crystal & space group & functional & remark & energy of mixing from GaP and AlP in the P63mc structure [meV/atom] \\
\hline
Al2GaP3 & Cmc21, orthorhombic & revPBE+D3(BJ) & doubtful: it includes the strain energy of another functional's geometry & 2.566 \\